[r2SCAN+rVV10] a-LaAlO3, reaction La-O + H2O → La-OH + H-O of one molecule with one La-O bond, search over bonds of this kind, lowest result (remark: this method missed its lab check on reaction energies; a learned potential made the glass; the search is unsure in glasses with a metal; the attacked bond doesn't fully break): overall reaction energy from the free gas molecule and guest-free glass to the product (negative if downhill) = -1.80 eV